DFT-PBE predicts that a neutral vacancy on the O sublattice ($\mathrm{V_{O}}$) (5-fold site) in CsLiO$_{4}$S (P6$_{3}$) (28 atoms/cell) has a theoretical widest gap near the Fermi level of 3.810 eV and a theoretical gap between filled and empty levels of 3.810 eV. rev-vdW-DF2 gives Al$_{4}$Ba (I4/mmm) (+1.5% biaxial strain in the (001) plane) a density of states within about 0.4 eV of the Fermi level of 0.269 states/eV per atom.